With PET-OMAD-S+D3(BJ) (machine-learned potential), we obtain for MgSc2Si2 in P4mm a min. optical phonon freq. at Γ (imag. as negative) of -76.00 cm^-1.